Calculated properties

evGW0 run on zinc-blende BeTe finished: theoretical bandgap = 3.3 eV; vs lab value: band gap = 2.8 eV
HSE06 run on SrAu2Se2 (space group I41/amd) finished: theoretical direct band gap = 2.56 eV
HSE06 run on orthorhombic Ca₃In₂O₆ (space group Pmc2₁) finished: E_f = -2.4 eV atom⁻¹
the study of adsorption in BEEF-vdW (on RPBE's structures) run on monoclinic Ta₄CN (111) surface (space group C2/m) finished: BEEF-vdW ensemble uncertainty in the O adsorption energy = 0.27 eV
HSE06 run on hexagonal La₉Al₅S₂₁ (space group P6₃) finished: cell volume per atom = 23 Å3/atom
r2SCAN+rVV10 run on CuHg2InS4 (space group Pmn21), (110) surface finished: surface energy σ = 0.4 J/m²
r²SCAN run on C14 MgCo₂ finished: cell volume per atom = 13 Å3/atom
r²SCAN run on orthorhombic Fe₃Pt₄Ga (112) surface (space group Pmmm) finished: surface energy σ = 1.6 J/m²
r²SCAN run on LaCo3Si2 (space group Imma), (211) surface, no spin finished: workfunction = 3.9 eV
the study of doping limits (r2SCAN, against HSE06's band edges) run on orthorhombic Ag₂GeSeS₂ (space group Cmc2₁) finished: n-type Fermi-level pinning position below the conduction band edge = 0.08 eV, EF − EV at the p-type doping limit = 0.00 eV
r²SCAN run on beta-Mn₃Al₉Si finished: B0 = 117 GPa
r²SCAN run on Zr3VFe8 (space group P3m1) finished: E_f = -0.1 eV atom⁻¹
r²SCAN run on triclinic La₇ScNb₂₄O₇₂ (space group P1) finished: ρ_calc = 5.02 g/cm3, energy above the lowest-energy combination of other phases = 34 meV/atom, cohesive energy per atom = 6.86 eV atom⁻¹
r²SCAN run on Ba7Al10 (space group R-3m), (0001) surface finished: workfunction = 2.1 eV
r²SCAN run on orthorhombic Zn₂SnGeN₄ (space group Pmn2₁) finished: net magnetization = 0.0 μ_B/atom
r²SCAN run on rhombohedral CaCdO₂ (space group R3̄m) finished: O₂ release energy = 5.09 eV per molecule, first-step weight loss due to O₂ release = 4.3 %